DFT results

According to DFT-r2SCAN, the O-site N dopant in a-Ga2O3 (charge -1, as a nitride ion, with N bonded to Ga at 1.81 Å, Ga at 1.83 Å, Ga at 1.85 Å) (remark: a learned potential made the glass) has a highest harmonic wavenumber of the defect's atoms, with the host held of 884 cm-1 and a Bader charge of that N of -1.64 e.